Computed values

Task: estimate the DFT-r2SCAN result for Cu₂TlS₂ (Pnma).
Answer: mass density 7.07 g/cm^3, energy relative to competing phases 47 meV atom⁻¹, atomization energy per atom 3.46 eV/atom and N(EF) 0.67 per eV per atom

Q: What does DFT-r2SCAN give for ZnNaP (P6₃/mmc)?
A: The mass density is 3.32 g/cm^3, the energy relative to competing phases is -104 meV atom⁻¹ and the atomization energy per atom is 2.53 eV/atom.

Q: What does r2SCAN+rVV10 give for KGe7As8P3 (Pmc21)?
A: The mass density is 3.92 g/cm^3, the energy relative to competing phases is 32 meV atom⁻¹ and the atomization energy per atom is 3.49 eV/atom.

Q: What does DFT-PBEsol give for Pt₃Tc₂B₂ (P3̄m1)?
A: The mass density is 15.54 g/cm^3 and the N(EF) is 0.96 per eV per atom.

Q: What does DFT-PBE give for Ti3Rh5 (Cmmm)?
A: The mass density is 9.32 g/cm^3, the energy relative to competing phases is 13 meV atom⁻¹, the atomization energy per atom is 6.32 eV/atom and the N(EF) is 0.54 per eV per atom.

Task: estimate the DFT-r2SCAN result for BaTl2 (P63/mmc).
Answer: mass density 8.73 g/cm^3, energy relative to competing phases -68 meV atom⁻¹, atomization energy per atom 2.58 eV/atom and N(EF) 0.12 per eV per atom

Q: What does DFT-PBEsol give for AuYLa (Pnma)?
A: The mass density is 8.50 g/cm^3 and the N(EF) is 1.14 per eV per atom.

Task: estimate the DFT-PBE result for TaB2Se4 (P3m1).
Answer: mass density 5.83 g/cm^3, energy relative to competing phases -11 meV atom⁻¹, atomization energy per atom 4.87 eV/atom and N(EF) 0.41 per eV per atom